DFT results

With PBE+D3(BJ), we obtain for SnTiHf2S8 (space group Pm) (remark: doubtful: the gap is so narrow that the bands may be inverted) a harmonic mean of the directional hole effective masses of 0.629 m₀.
With r2SCAN+SOC, we obtain for the (0001) surface of Li2AuP (space group P63/mmc) (15.6 Å film) an E_vac − EF of 1.74 eV.
Calculations on a 2D form of HfSeTe (space group P3m1) (2 layers) with r2SCAN+D3(BJ) yield an electron affinity χ of 4.77 eV.
With PBEsol, we obtain for a (010)-oriented Zn3HgS4 surface (space group Cm) (3.9 Å film) a surface energy of 0.32 J/m2.
With PBE, we obtain for Pb2SeTe (space group R-3m) a cell volume per atom of 32.4 Å³ per atom.
With r2SCAN, we obtain for Cu at the Cd position (CuCd) (site 1 of 4) in Cd6SSe5 (space group R3) (1 in 12) (remark: doubtful: the moment doesn't fit the electron count, so bands are partly filled on this k-mesh) a total magnetic moment per cell of 0.552 Bohr magnetons and a maximum site-projected spin moment of 0.212 Bohr magnetons.
With r2SCAN, we obtain for a neutral Ga vacancy (VGa) in GaB3P4 (space group P-43m) (32-atom cell, from the pure elements) (remark: doubtful: it includes the strain energy of another functional's geometry) a formation enthalpy of 3.00 eV.
With SevenNet-l3i5 (machine-learned potential), we obtain for W3Si4Ge2 (space group Fmm2) a transverse wave speed cT in a polycrystalline solid of 3.026 km/s and a Debye temperature from elastic constants of 415.5 K.